Pb₈S₂Se₅Te (space group Pm, #6) / r2SCAN (remark: doubtful) / hole eff. mass (directional harmonic avg.) 0.139 m₀
VPtS₄ (space group C2/m, #12) / vdW-DF2 / magnetic moment per atom 0.2 Bohr magnetons per atom
cubic WO₃ / MACE-MPA-0 (machine-learned potential) / K_0 208 GPa [measured: WO3 (P21/c): bulk modulus = 27 GPa]
Ba₂ZrTiO₆ (space group Fm3̄m, #225) / PBEsol / minimum optical phonon frequency ω_min at the Γ point (imaginary modes negative) 110.0 1/cm / average ε_∞ 5.683 / long-wavelength refractive index n_∞ averaged over polarisation directions 2.384 / birefringence n_∥ − n_⊥ relative to the optic axis 0.000
Ga₄PAs₂Sb (space group Pmm2, #25) / r2SCAN / mean atomic volume 23 A^3/atom
Cr₃B₄ (space group Immm, #71), biaxially strained by +3% in the (100) plane / PET-MAD-S 1.6 (machine-learned potential) / ΔE vs. the undeformed cell 26.80 meV per atom / mean in-plane stress σ_∥ (positive = tensile) 17.92 GPa
NbMnP (space group Pnma, #62), -2% uniaxial strain parallel to [010] / MACE-MPA-0 (machine-learned potential) / ΔE vs. the undeformed cell 1.767 meV per atom / stress along the uniaxial loading direction (positive for tension) -2.230 GPa
TiWS₃Se (space group P3m1, #156) / r²SCAN+rVV10 (remark: doubtful) / average DOS within approximately ±0.2 eV of the Fermi level 0.118 states/eV per atom
GaB₅N₅As (space group P3m1, #156) / rev-vdW-DF2 / mean atomic volume 10 A^3/atom
Ir₄CoCu₄Al₇ (space group Cmm2, #35), biaxially strained by -2.25% in the (100) plane / r2SCAN / magnetic moment per atom 0.2 Bohr magnetons per atom
Cu₂InScO₄ (space group P3̄1m, #162), +3% uniaxial strain parallel to [0001] / PBE / hole eff. mass (directional harmonic avg.) 2.867 m₀ / ΔE vs. the undeformed cell 9.231 meV per atom / stress along the uniaxial loading direction (positive for tension) 7.364 GPa
BaMn₂As₂ (space group I4/mmm, #139), opposite spins on successive (110) layers / AM05 (remark: doubtful: it includes the strain energy of another functional's geometry) / E − E_FM (FM-initialized reference) -27.97 meV per Mn atom
Cd₂SSe (space group P4̄m2, #115), biaxially strained by -3% in the (001) plane / Stillinger-Weber (force field) (remark: without LO-TO splitting) / maximum zone-center phonon frequency (no LO-TO splitting) 371 1/cm
Cr2AlB2 (space group Cmmm) / PBEsol / mean atomic volume 9 A^3/atom
HfMoCo4 (space group F-43m), on the lattice of TiMoCo4 / PBEsol / average DOS within approximately ±0.2 eV of the Fermi level 1.505 states/eV per atom
Al₆C₅ (space group C2/m, #12), at the lattice parameters of Hf₆C₅ / PBEsol / average DOS within approximately ±0.4 eV of the Fermi level 0.379 states/eV per atom